First-principles data

Crystal; Space group; System; Method; Result
Zn0.75Fe0.25Cr2O4; Fd-3m; random alloy; r2SCAN+U; ΔH_f -2.24 eV/atom
(001) orthorhombic SrMgSn surface; Pnma, orthorhombic; outermost layer Sr, subsurface Sn; DFT-r2SCAN; tensile surface stress τ averaged over in-plane directions 0.4 N/m
triclinic strontium germanate; P-1, triclinic; neutral vacancy on the oxygen sublattice, 2i site at (0.04, 0.41, 0.4), O-rich conditions; DFT-r2SCAN; "ΔE_f without atomic relaxation 4.20 eV; Δμ_tot 0.0 Bohr magnetons"
(131) monoclinic YSc5N6 surface; C2/m, monoclinic; outermost layer YSc5N6, subsurface YSc5N6, from the bulk band edges; DFT-r2SCAN; electron affinity χ 3.25 eV